First-principles data

compound; symmetry; method; bulk modulus [GPa]
MgYb₂F₆; P2₁/c, #14; r2SCAN meta-GGA; 61